## Nb₃Rh (space group Fm3̄m)
DFT (LDA) results
near-Fermi-level density of states (DOS, window half-width ≈ 0.2 eV): 0.680 states/eV per atom
Fermi-surface average of v_F: 3.690 10⁵ m/s

## Fe₇B₃ (space group P6₃mc), C-for-B substitution (C_B), 1 in 12
DFT-PBEsol results
near-Fermi-level density of states (DOS, window half-width ≈ 0.4 eV): 0.884 states/eV per atom
spin polarisation of the electronic states near the Fermi level: -10.62 %
total spin magnetic moment of the cell: 47.27 Bohr magnetons
maximum spin magnetic moment on a single atom: 1.843 Bohr magnetons

## MgZrCo (space group Cmcm)
DFT-r2SCAN results
V/N: 18.4 Å³/atom

## SrAg₂GaSi, (100)-oriented slab, about 9 Å thick (on the ordered crystal's own axes), with Au for the outermost Ag
DFT-PBEsol results
near-Fermi-level density of states (DOS, window half-width ≈ 0.2 eV): 0.366 states/eV per atom

## Na₂CdSTe(112̄0) slab (space group P3m1), 6.8 Å film
DFT-r2SCAN results
ionization energy: 5.00 eV

## Mo₅S₃Se₇ (space group Cm), atomically thin sheet, 2 layers
rVV10 results
remark: doubtful
electron affinity: 4.30 eV

## LiAuC2 (space group P-6m2), Cd substituting for Au, 1 in 12
r2SCAN+D3(BJ) results
ΔE_sub: 0.39 eV

## MgV₄S₈ (space group F4̄3m), P-for-S substitution (P_S) (4-fold site), 1 in 32
r2SCAN+rVV10 results
ΔE_sub: 2.45 eV

## TaNb₂Ru₅(100) slab (space group Pbam), 8.1 Å film
PET-MAD-S 1.6 (machine-learned potential) results
surface formation energy: 3.10 J m-2

## Bi₄S₃Te₃ (space group Cm), neutral Te on the Bi site (Te_Bi) (site 3 of 4), 30-atom cell
r2SCAN+D3(BJ) results
remark: doubtful: the moment doesn't fit the electron count, so bands are partly filled on this k-mesh
total spin magnetic moment of the cell: 0.778 Bohr magnetons
maximum spin magnetic moment on a single atom: 0.195 Bohr magnetons

## ScRu₂CoGa₄ (space group R3̄m)
DFT-PBEsol results
C33: 201.6 GPa
C44: 67.56 GPa
ν_VRH: 0.339
speed of sound (longitudinal, polycrystalline): 5.220 km s⁻¹
S-wave velocity of the polycrystalline material: 2.578 km s⁻¹
elastic Debye temperature θ_D: 358.5 K

## δ-GaSe
r2SCAN+rVV10 results
remark: doubtful: it includes the strain energy of another functional's geometry
formation energy from the elements: -0.67 eV per atom
measured: GaSe (phase not stated): formation enthalpy -146.4 kJ/mol, or -0.7587 eV/atom (298 K)

## Hf4Cr2CN5 (space group P-3m1), neutral Hf vacancy (next to 3 C and 3 N), 48-atom cell, from the pure elements
PET-OMat-S (machine-learned potential) results
energy of formation: 4.42 eV

## In₃Ga₄P₆As (space group Imm2), Se-for-P substitution (Se_P) (site 3 of 6), 1 in 12
TM results
remark: doubtful: it includes the strain energy of another functional's geometry
ΔE_sub: 0.57 eV

## Ca₂MgIn₆ (space group P3̄m1)
TM results
remark: doubtful: it includes the strain energy of another functional's geometry
formation energy from the elements: -0.29 eV per atom

## SnGeSTe (space group Pm), atomically thin sheet, 2 layers
DFT-r2SCAN results
electron band mass: 0.19 m_0